First-principles data

| crystal | symmetry | theory | result |
|---|---|---|---|
| K2SiSb2 | Ibam, #72 | r2SCAN+rVV10 | volumetric mass density 3.28 g/cm3; signed distance to the hull of all other phases (positive above) 59 meV per atom; cohesive energy 2.85 eV/atom |
| AlHS2 | P21 | r2SCAN | volumetric mass density 1.90 g/cm3; cohesive energy 3.77 eV/atom |
| Cs2Zn2AsP | P-6m2 | r2SCAN+rVV10 | volumetric mass density 4.81 g/cm3; signed distance to the hull of all other phases (positive above) 9 meV per atom; cohesive energy 2.48 eV/atom |
| 2H-WSeS | P63mc | rev-vdW-DF2 | volumetric mass density 8.49 g/cm3; signed distance to the hull of all other phases (positive above) 6 meV per atom |